{"formula": "(2×2)-O_fcc/Ir(111) at θ_O = 0.25", "case": "surface Ir atom (bonded to O and 9 Ir, and to S of the adsorbate; 1.1 Å below the adsorbate-free surface's top heavy atom; one of 3 alike) beside reacted COS (split into CO (on Ir) and S (on Ir)), adsorbate coverage of 0.98 per nm²", "xc": "r²SCAN on r²SCAN+rVV10 geometries", "remark": "other products may be lower", "initial-state Bader charge of Ir (no core hole) [e]": 0.28, "final-state Bader charge of Ir, including the core-hole charge [e]": 0.12, "spread of the Ir 4f7/2 initial-state shifts across like atoms (highest minus lowest) [eV]": 0.08}